We ran DFT-LDA on Ti3ZnN [Cmcm] and found that its density of states within about 0.4 eV of the Fermi level is 0.739 states/eV per atom.
We ran r2SCAN+rVV10 on Hf incorporated on the vanadium sublattice (Hf_V) in V2MoSi [P4_2/mmc] (on 1 of 16 sublattice sites) (remark: doubtful: the average over energy may be far from the value at the Fermi level itself, and can even change the other way) and found that its density of states within about 0.4 eV of the Fermi level is 0.770 states/eV per atom.
When MnNi6Sb [P-6m2] is calculated with DFT (PBEsol) (remark: not the ground state), the density of states within about 0.4 eV of the Fermi level is 1.105 states/eV per atom, the spin polarisation near the Fermi level is 5.65 %, the shear modulus (Hill average) is 75.27 GPa, the Young's modulus (Hill average) is 200.0 GPa, the elastic constant C11 is 303.1 GPa and the elastic constant C12 is 148.1 GPa.
When a neutral Zr vacancy in Zr2Ta3WC6 [P-3m1] (36-atom cell) is calculated with BEEF-vdW, the density of states within about 0.4 eV of the Fermi level is 0.258 states/eV per atom.
We ran r2SCAN+rVV10 on Co substituting for Ir in MoIr3 [P63/mmc] (1 in 18) and found that its density of states within about 0.4 eV of the Fermi level is 0.634 states/eV per atom.
We ran SOGGA on a neutral Si-site vacancy (VSi) in La2Cu3Si [P6_3/mmc] (calculated in a cell of 36 atoms) and found that its density of states within about 0.4 eV of the Fermi level is 0.504 states/eV per atom.
We ran MS0 on a neutral Ta antisite on the Si site (TaSi) (next to 1 Nb, 5 Si, 1 Ta and 3 W) in TaNbWSi6 [Fmm2] (calculated in a cell of 27 atoms) and found that its density of states within about 0.4 eV of the Fermi level is 0.301 states/eV per atom.
When a neutral Sn-site vacancy (v_Sn) in V6AlSn [Pm-3] (calculated in a cell of 32 atoms) is calculated with optB88-vdW (remark: doubtful: the average over energy may be far from the value at the Fermi level itself, and can even change the other way), the density of states within about 0.4 eV of the Fermi level is 1.552 states/eV per atom.
We ran r2SCAN meta-GGA on a neutral In antisite on the Au site (InAu) in AuAg8In3 [P3m1] (calculated in a cell of 48 atoms) (remark: doubtful) and found that its density of states within about 0.4 eV of the Fermi level is 0.239 states/eV per atom.
When Pt substituting for Ru in Ru2GaB [C2/c] (1 in 12) is calculated with r2SCAN+SOC, the density of states within about 0.4 eV of the Fermi level is 0.431 states/eV per atom.
We ran r2SCAN+D3(BJ)-ATM on Ta13W3 [Amm2] and found that its density of states within about 0.4 eV of the Fermi level is 1.095 states/eV per atom.
We ran HSE06 hybrid DFT on MnP-type WP [Pnma] and found that its density of states within about 0.4 eV of the Fermi level is 0.311 states/eV per atom.
When Y3RhPd2InSn2 [Cm] is calculated with DFT-LDA, the density of states within about 0.4 eV of the Fermi level is 0.546 states/eV per atom.
When a neutral Co antisite on the Al site (CoAl) (next to 6 Al, 4 Cu and 1 Rh) in RhCoCu2Al6 [P3m1] (calculated in a cell of 30 atoms) is calculated with r2SCAN+rVV10, the density of states within about 0.4 eV of the Fermi level is 0.389 states/eV per atom, the spin polarisation near the Fermi level is -4.56 %, the net spin moment of the cell is 2.057 μB and the largest spin moment on one atom is 1.895 μB.
We ran HSEsol on Ta4InC2As [P-6m2] and found that its density of states within about 0.4 eV of the Fermi level is 0.318 states/eV per atom.
We ran r2SCAN meta-GGA on Li incorporated on the Pd sublattice (LiPd) (site 3 of 3) in Y3Pd2Cu [P-3m1] (on 1 of 12 sublattice sites) and found that its density of states within about 0.4 eV of the Fermi level is 0.633 states/eV per atom.
When a neutral La-site vacancy (VLa) (site 2 of 2) in La2AgIn3 [P3m1] (calculated in a cell of 36 atoms) is calculated with HSE06 hybrid DFT, the density of states within about 0.4 eV of the Fermi level is 0.423 states/eV per atom.
We ran r2SCAN meta-GGA on Zr3Ti4N7 [R-3m] and found that its density of states within about 0.4 eV of the Fermi level is 0.374 states/eV per atom.
When ZrSe [P4/nmm] is calculated with SOGGA, the density of states within about 0.4 eV of the Fermi level is 0.566 states/eV per atom.
We ran BEEF-vdW on a neutral interstitial H atom (H_i) in ScZnIn2 [Cmcm] (calculated in a cell of 32 atoms) and found that its density of states within about 0.4 eV of the Fermi level is 0.441 states/eV per atom.
When Pd3Nb6S16Br2 [P1] (pair in the far arrangement) is calculated with r2SCAN meta-GGA, the density of states within about 0.4 eV of the Fermi level is 0.214 states/eV per atom.
We ran OFR2 on Bi incorporated on the Sn sublattice (BiSn) in HfTaSn2S8 [C2/m] (on 1 of 4 sublattice sites) and found that its density of states within about 0.4 eV of the Fermi level is 0.310 states/eV per atom.
We ran r2SCAN meta-GGA on In incorporated on the Ge sublattice (InGe) (site 3 of 10) in Ge10Si5C [Pm] (on 1 of 20 sublattice sites) and found that its density of states within about 0.4 eV of the Fermi level is 0.107 states/eV per atom.
When a neutral Ge antisite on the Ru site (GeRu) in YbRu2Ge2 [I4/mmm] (calculated in a cell of 25 atoms) is calculated with AM05, the density of states within about 0.4 eV of the Fermi level is 0.529 states/eV per atom.